| crystal | space group | case | functional | remark | result |
|---|---|---|---|---|---|
| YPdGe | Imm2 | - | r²SCAN | - | average volume per atom 19.4 A^3/atom |
| hexagonal CeIrSn | P-62m | - | r²SCAN | - | shortest Ir–Sn distance 2.77 Å; shortest Ce–Ir distance 3.03 Å |
| trigonal KLiWBr6 | P-31c | - | r2SCAN+U+rVV10 | - | average volume per atom 31.3 A^3/atom |
| tetragonal ScFe2Ge2 | I4/mmm | - | r²SCAN | - | Fermi-level DOS projected onto Sc 3d orbitals (per eV per Sc atom) 0.54; Fermi-level DOS projected onto Fe 3d orbitals (per eV per Fe atom) 0.42; Fermi-level DOS projected onto Ge 4s orbitals (per eV per Ge atom) 0.014; Fermi-level DOS projected onto Ge 4p orbitals (per eV per Ge atom) 0.15 |
| monoclinic TlAuCl3 | C2/m | - | r2SCAN+rVV10 | - | Tl 6s electron count per atom (filled states) 2.0; centre of gravity of the occupied Tl 6s states with respect to the top of the valence band -3.44 eV; Tl 6p electron count per atom (filled states) 0.7; Au 5d electron count per atom (filled states) 9.3; centre of gravity of the occupied Au 5d states with respect to the top of the valence band -3.06 eV; Cl 3p electron count per atom (filled states) 5.4 |
| tetragonal RaCe2MnS5 | I4/mcm | - | r²SCAN | - | magnetic moment 0.22 Bohr magnetons per atom |
| tetragonal Li2AgVS4 | P-42m | - | r2SCAN+rVV10 | - | EFG tensor eigenvalue Vzz for Li -0.051 ×10²¹ V/m²; asymmetry parameter of the electric field gradient at Li 0.54; Li quadrupolar coupling constant CQ (absolute value) 0.049 MHz; highest-frequency Li NQR line 0.026 MHz; EFG tensor eigenvalue Vzz for Ag -5.97 ×10²¹ V/m²; asymmetry parameter of the electric field gradient at Ag 0.00 |
| cubic NaGaCr4S8 | F-43m | - | r²SCAN | - | centre of gravity of the occupied S 3p states with respect to the top of the valence band -2.59 eV |
| orthorhombic BaNiZn2 | Cmcm | - | r²SCAN | - | unscreened Drude plasma energy 4.14 eV; lowest bare plasma energy over all polarisations 2.79 eV; lowest volume plasmon energy Ep 9.69 eV; −ε1/ε2 at 633 nm 0.51; solar absorptance αs (opaque) 39 %; luminous transmittance T_lum for a 10 nm thin film 36 % |
| Sc4Ir3Zn | I4/mmm | - | r²SCAN | - | Re εr at 633 nm wavelength -5.9; imaginary part of the dielectric function at 633 nm 11 |
| hexagonal Ca3Pd2Ag3 | P-62m | - | r²SCAN | - | density of states at the Fermi level 0.37 per eV per atom |
| HfZrAuC | R3m | - | r²SCAN | - | average Bader charge of Hf 1.83 e; average Bader charge of Zr 1.61 e; average Bader charge of Au -1.25 e; average Bader charge of C -2.20 e |
| tetragonal Nb8Mn | I4/mmm | - | r²SCAN | - | shear modulus of elasticity 36.9 GPa; Young's modulus 102 GPa; ν 0.39; mass per unit volume 8.40 g cm⁻³; bulk modulus B 150 GPa; AU 0.80 |
| tetragonal HZO | I4_1md | - | r2SCAN shifted to the HSE06 gap | - | n(E ⊥ c) at 589 nm 2.04; refractive index for 589 nm light polarised parallel to the c-axis 2.15 |
| AgV3O8 | P-3m1 | - | r2SCAN shifted to the HSE06 gap | - | n(E ⊥ c) at 589 nm 2.86; refractive index for 589 nm light polarised parallel to the c-axis 3.35 |
| WPd5Ag2 | I4/mmm | - | r²SCAN | - | enthalpy of formation -0.04 eV per atom |
| hexagonal Hf3Ru3SiP2 | P-62m | Mössbauer signal from 99Ru nuclei | r²SCAN | - | Ru isomer shift δ (vs. Ru metal) -0.31 mm/s; quadrupolar coupling constant at the Ru nucleus -0.35 mm/s; EFG tensor eigenvalue Vzz for Ru -4.47 ×10²¹ V/m²; asymmetry parameter of the electric field gradient at Ru 0.39 |
| monoclinic Y3CuGa3 | C2/m | - | r²SCAN | - | average volume per atom 21.7 A^3/atom |
| tetragonal MnRh4 | I4/m | - | r²SCAN | - | calculated bandgap 0.00 eV |
| trigonal YCuSeS | P3m1 | - | r²SCAN | - | E(VB) − E(VB−1) 0.00 eV |
| monoclinic CsBaCr3F12 | C2/c | - | r2SCAN+U | - | mean Bader basin volume V_Bader of Cs 38.8 Å3; mean Bader basin volume V_Bader of Ba 24.3 Å3; mean Bader basin volume V_Bader of Cr 7.4 Å3; mean Bader basin volume V_Bader of F 14.7 Å3 |
| tetragonal SrZn2 | I4_1/amd | - | r²SCAN | metallic, and in good metals electrons carry most of the heat | electronic thermal conductivity LσT at 300 K (Wiedemann–Franz) 23 W m-1 K-1; ratio of bulk modulus to shear modulus 4.62; longitudinal sound velocity 3.28 km/s; transverse sound velocity 1.34 km/s; vm 1.52 km/s; Debye characteristic temperature 154 K; κ_min 0.39 W m-1 K-1 |
| monoclinic Tl2AcBiS4 | P2/m | - | r2SCAN+rVV10 | - | average volume per atom 28.8 A^3/atom |
| monoclinic TiPdAu4 | P2_1/m | - | r²SCAN | - | magnetic moment 0.00 Bohr magnetons per atom |